Calculated properties

Within GGA-PBEsol, Pb4SnSe3Te2 [R3m] (-1.5% biaxial strain in the (11-20) plane) is found to have an E_strain of 4.212 meV atom⁻¹ and an average in-plane normal stress (+ tensile, − compressive) of -1.523 GPa. FeTaTe₂ [P3m1, #156] (moments aligned in the same direction) was studied in HSEsol, where its density of states N(E) averaged over approximately E_F ± 0.4 eV equals 0.297 states/eV per atom, its spin polarization around the Fermi energy equals -88.58 % and its highest spin magnetic moment among all atomic sites equals 2.052 μB.